DFT results

DFT (PBEsol) run on LaAu2 [P6/mmm], r2SCAN structure (remark: the lattice has imaginary phonons at 295 K in one or more functionals) finished: ballistic conductance per area (across the (0001) plane) = 0.467 ×10¹⁵ S/m², ballistic conductance per area (across the (10-10) plane) = 0.641 ×10¹⁵ S/m², ballistic conductance per area (across the (11-20) plane) = 0.656 ×10¹⁵ S/m², ballistic conductance per area (across the (10-11) plane) = 0.589 ×10¹⁵ S/m²